Computed values

Within PBEsol+DMFT, the molybdenum silicide MoSi [#221] is found to have a largest screened d-shell local moment in the paramagnetic phase of 0.209 Bohr magnetons, a maximum instantaneous local moment of a d shell of 1.758 Bohr magnetons and a QP mass enhancement of 1.162.
the Sr-Mg-Au-Al compound SrMgAu₂Al₂ [#164] was studied in hybrid DFT (HSE06), where its heat of formation equals -0.59 eV per atom.
CrVO4-type InPO₄ was studied in PBEsol+D3 (remark: doubtful: it relaxed to a cell whose proportions differ from the given one's by over 8%), where its heat of formation equals -2.09 eV per atom.
Within B1WC, the sodium lithium bismuth bromide NaLi₂BiBr₆ [#148] is found to have a theoretical E_gap of 4.31 eV.
La2PdSi3 [Pmm2] (+3% biaxial strain in the (001) plane, other dimensions held) was studied in TASK, where its average DOS within approximately ±0.2 eV of the Fermi level equals 0.309 states/eV per atom.
CaAgAsO₄ [#63] was studied in r²SCANh, where its theoretical lowest direct bandgap equals 3.662 eV.
Within HSE06+D3, ordered Hf₀.₅Zr₀.₅Cl₂ [#6] is found to have a highest zone-center phonon frequency of the computed cell of 344.4 cm^-1 and a ZrCl₂–HfCl₂ mixing energy (R3m endmembers as reference) of 0.365 meV atom⁻¹.
beta-Y₂Si₂O₇ [#12] (+0.75% biaxial strain in the (100) plane) was studied in DFT (PBEsol) (remark: without LO-TO splitting), where its highest-frequency Γ mode without LO–TO splitting equals 1059 cm^-1.
ordered Mg₀.₅Cd₀.₅Cu [#139] (on the lattice of MgAgCu2) was studied in DFT (PBEsol), where its intrinsic resistivity at 300 K equals 4.8 uOhm cm.
Within DFT (PBEsol), RhSn2 [Fm-3m] (+1% biaxial strain in the (001) plane) (remark: without LO-TO splitting) is found to have a highest-frequency Γ mode without LO–TO splitting of 160 cm^-1.
Within HSE12s, the vanadium lead iodide VPb₂I₆ [#12] is found to have a magnetic moment of 0.33 Bohr magnetons per atom.
the molybdenum phosphide MoP [#63] was studied in TM, where its heat of formation equals -0.47 eV per atom.